DFT results

At the DFT-PBEsol level, Mg4STe3 (space group Pmn21) shows an enthalpy of formation of -0.96 eV/atom.

According to MACE-MPA-0 (machine-learned potential), Mg2PbSnTe4 (space group Pmm2) has a lowest optical phonon frequency at Γ (imaginary shown as negative) of -57.48 cm-1.